Calculations on the Li-Au pair (Li_i–Au_Si) in diamond cubic elemental silicon (charge +1, spin 3/2, about C3v symmetry, nucleus: Li with 9 Si at 2.45 to 2.77 Å and 1 Au at 2.47 Å, part of the defect, 2.47 Å from the atom with the most spin) with r2SCAN on HSE06 geometries (remark: the ground state is unsure) yield an isotropic ⁷Li hyperfine coupling a of 3.40 MHz, an axial ⁷Li hyperfine coupling b (A∥ = a + 2b) of 0.45 MHz, a quadrupole coupling eQVzz/h of ⁷Li of 0.10 MHz and a net spin on the atom (in its Voronoi cell) of 0.066 electrons. With DD-PBE0 on HSE06 geometries, we obtain for Al-site Li in w-aluminium nitride (charge -1, spin 1/2, about C3v symmetry, nucleus: Li with 4 N at 1.95 to 2.37 Å, part of the defect, 2.37 Å from the atom with the most spin) an isotropic ⁷Li hyperfine coupling a of -7.21 MHz, an axial ⁷Li hyperfine coupling b (A∥ = a + 2b) of 2.52 MHz, a quadrupole coupling eQVzz/h of ⁷Li of -0.41 MHz and a net spin on the atom (in its Voronoi cell) of 0.018 electrons. Calculations on the Li-Ti pair (Li_i–Ti_Hf) in baddeleyite-type hafnium dioxide (charge -1, spin 1, about C1 symmetry, nucleus: Li with 5 O at 1.88 to 2.14 Å, 1 Ti at 2.31 Å and 1 Hf at 2.67 Å, part of the defect, 2.31 Å from the atom with the most spin) with DD-PBE0 on HSE06 geometries yield an isotropic ⁷Li hyperfine coupling a of 9.28 MHz, an axial ⁷Li hyperfine coupling b (A∥ = a + 2b) of 2.66 MHz, a quadrupole coupling eQVzz/h of ⁷Li of -0.24 MHz and a net spin on the atom (in its Voronoi cell) of 0.048 electrons. Calculations on the Li-Fe pair (Li_i–Fe_Ga) in monoclinic gallia (charge +1, spin 5/2, on the Ga site with 6 O at a mean 2.00 Å, about C1 symmetry, nucleus: Li with 4 O at 1.74 to 2.23 Å and 3 Ga at 2.31 to 2.60 Å, part of the defect, 3.68 Å from the atom with the most spin) with r2SCAN on HSE06 geometries yield an isotropic ⁷Li hyperfine coupling a of 1.14 MHz, an axial ⁷Li hyperfine coupling b (A∥ = a + 2b) of 0.68 MHz, a quadrupole coupling eQVzz/h of ⁷Li of -0.42 MHz and a net spin on the atom (in its Voronoi cell) of 0.007 electrons.